diffusion of the pair of substitutional P and a vacancy on Al sites along the coincidence interface of Al3Sc(111) with Ti-terminated TiN(111), matched at 1:4 surface cells, rotated by 0°, TiN strained by -3.4% and -3.4% / RPBE (remark: the same calculation in r2SCAN missed its lab check; an idealized interface) / E_seg relative to the same defect in bulk Al3Sc (negative = bound) -0.51 eV
diffusion of the pair of substitutional Ru and a vacancy on Al sites along the Σ5 (210)[001] symmetric tilt grain boundary in L12 Al3Sc / RPBE (remark: not checked against measurements) / E_seg relative to the same defect in bulk Al3Sc (negative = bound) -1.77 eV